Crystal; Symmetry; System; Functional; Result
Rb6AlSb3; P21/m; neutral Al vacancy; r²SCAN+rVV10; vacancy-induced Δμ_tot 0.00 μ_B
BeGe2N4Zn; No. 82; (102) face; r2SCAN; surface energy per unit area 2.15 J m-2
AlFeO5Ti; No. 8; -; r²SCAN+U; "maximum atomic magnetic moment μ_max 3.80 μ_B; saturation magnetisation μ_0M_s 0.00 T; energy change from FM to the most stable non-FM ordering -182 meV per magnetic atom"
GePtY2; No. 11; Cu(i) defect; r2SCAN; "interstitial copper binding energy -1.08 eV; volume occupied by a single inserted Cu atom 10.8 Å³; ΔM_tot of the cell on adding one Cu atom 0.00 μ_B"